{"formula": "InSb", "case": "slab cut parallel to the (110) plane, t ≈ 11 Å, outermost Sb atoms replaced with P", "xc": "LDA", "average nearest-neighbor distance [Å]": 2.657, "thickness d from the bottommost to the topmost atom [Å]": 8.926, "distance from a substituent to the closest unsubstituted atom of the slab [Å]": 2.533}
{"formula": "orthorhombic GeO₄Sn(100) surface", "sg": "Cmmm", "case": "12.9 Å thick layer", "xc": "GGA-PBEsol", "average nearest-neighbor distance [Å]": 1.910, "slab thickness d between the centres of the outermost atoms [Å]": 12.58, "shortest interatomic distance [Å]": 1.797}
{"formula": "rhombohedral BiCdPSn(11-20) surface", "sg": "R3m", "case": "4.5 Å thick layer", "xc": "GGA-PBE", "average nearest-neighbor distance [Å]": 2.584, "slab thickness d between the centres of the outermost atoms [Å]": 2.869, "shortest interatomic distance [Å]": 2.464}
{"formula": "trigonal GePbSi₄(11-20) surface", "sg": "P3m1", "case": "6.1 Å thick layer", "xc": "GGA-PBE", "average nearest-neighbor distance [Å]": 2.411, "slab thickness d between the centres of the outermost atoms [Å]": 5.188, "shortest interatomic distance [Å]": 2.302}
{"formula": "m-O₂Zr(001) surface", "case": "5.2 Å thick layer", "xc": "GGA-PBEsol", "average nearest-neighbor distance [Å]": 1.983, "slab thickness d between the centres of the outermost atoms [Å]": 4.463, "shortest interatomic distance [Å]": 1.969}
{"formula": "trigonal HfSTe", "sg": "P3m1", "case": "two-dimensional crystal, 1L", "xc": "PBE+D3(BJ)", "average nearest-neighbor distance [Å]": 2.655, "thickness d from the bottommost to the topmost atom [Å]": 3.224, "a-axis lattice constant [Å]": 3.759}
{"formula": "orthorhombic GeSSeSn(110) surface", "sg": "Pmc2₁", "case": "5.8 Å thick layer", "xc": "GGA-PBEsol", "average nearest-neighbor distance [Å]": 2.465, "slab thickness d between the centres of the outermost atoms [Å]": 5.485, "shortest interatomic distance [Å]": 2.376}
{"formula": "wurtzite MgTe(10-10) surface", "case": "7.9 Å thick layer", "xc": "GGA-PBEsol", "average nearest-neighbor distance [Å]": 2.719, "slab thickness d between the centres of the outermost atoms [Å]": 5.857, "shortest interatomic distance [Å]": 2.677}